Crystal; Functional; Remark; Result; lab value
Ge/Si0.46875Ge0.40625Sn0.125 heterojunction on a (001) Si0.25Ge0.75 substrate; HSE06 + spin-orbit coupling; -; "conduction-band edge of the second layer above that of the first layer -0.141 eV; valence-band edge of the first layer above that of the second layer 0.193 eV; theoretical energy gap of the first layer 0.704 eV; theoretical energy gap of the second layer 0.756 eV"; -
KAgO(110) with an InSe(0001) [P63/mmc] overlayer; r2SCAN+rVV10; -; "W_sep 0.28 J m⁻²; shortest distance across the interface 3.13 Å; dipole potential step across the interface 0.73 eV"; -
Nb3Ga–β-Ga2O3(001) interface; r²SCAN; -; energy per unit interface area 0.45 J m⁻²; -
Ca–Si(110) interface; r2SCAN with HSE06 band edges; -; "Schottky barrier Φ_n 0.57 eV; Schottky barrier Φ_p 0.55 eV"; Ca on Si: Schottky barrier for electrons = 0.4 eV (300 K, n-type)
rhombohedral InSe(0001) with a RuAs2(010) overlayer; r2SCAN+rVV10; -; "W_sep 0.26 J m⁻²; shortest distance across the interface 3.25 Å; dipole potential step across the interface 0.06 eV"; -
Cu3Ca gate on amorphous SiO2; r2SCAN with HSE06 band edges; "a learned potential made the glass; doubtful"; Schottky barrier Φ_p 6.028 eV; -
InGaO3(0001) with a LaPb3(111) overlayer; r2SCAN+rVV10; -; "shortest distance across the interface 2.40 Å; dipole potential step across the interface -0.47 eV"; -
Fm-3m CeO2(111) on P63/mmc Li3P(0001); r2SCAN+rVV10 with HSE06 band edges; -; "valence-band edge of the film above that of the substrate -2.64 eV; conduction-band edge of the film above that of the substrate -0.44 eV"; -
ScN(100) deposited on GaSb(100); r2SCAN+rVV10 with HSE06 band edges; -; "valence-band edge of the film above that of the substrate -0.72 eV; conduction-band edge of the film above that of the substrate -0.41 eV"; -
crystalline HfVN2 gate on amorphous Al2O3, interfacial oxygen 7 nm⁻²; r2SCAN with HSE06 band edges; "a learned potential made the glass; doubtful"; Schottky barrier Φ_p 2.835 eV; -
WSi2(001) with a SiO2(001) [I-42d] (distorted by relaxation) overlayer; r2SCAN+rVV10; this method missed its lab check; "film-normal component of the film material's bulk static dielectric tensor 4.02; bulk high-frequency dielectric constant of the film material along the film normal 2.21"; -
β-Al0.75In0.25GaO3/β-Al1.25In0.25Ga0.5O3 heterojunction on a (001) β-Ga2O3 substrate; a dielectric-dependent hybrid + spin-orbit coupling; -; "conduction-band edge of the second layer above that of the first layer 0.202 eV; theoretical energy gap of the first layer 5.496 eV; theoretical energy gap of the second layer 5.923 eV"; -